{"formula": "Mg₃ZrIr₄", "sg": "P4/mmm, no. 123", "case": "neutral Zr antisite on the Mg site (ZrMg) (site 1 of 3), 32-site supercell", "xc": "DFT-HSE06", "electronic density of states near the Fermi level (within about 0.4 eV) [states/eV per atom]": 0.268}
{"formula": "Ca₂HfZrSb₄", "sg": "P2/m, no. 10", "case": "neutral Hf antisite on the Ca site (HfCa) (site 1 of 2), 32-site supercell", "xc": "MS-PBEl", "electronic density of states near the Fermi level (within about 0.4 eV) [states/eV per atom]": 0.320}
{"formula": "ZrTaW₄", "sg": "P6₃mc, no. 186", "xc": "DFT-HSE06", "electronic density of states near the Fermi level (within about 0.4 eV) [states/eV per atom]": 0.410, "enthalpy of mixing ΔH_mix from the P63/mmc end members TaW₂ and ZrW₂ [meV/atom]": -15.48}
{"formula": "Hf₃VC₂As₂", "sg": "P3m1, no. 156", "case": "neutral As vacancy defect (Va_As) (next to 6 Hf), 32-site supercell", "xc": "DFT-r2SCAN", "electronic density of states near the Fermi level (within about 0.4 eV) [states/eV per atom]": 0.399}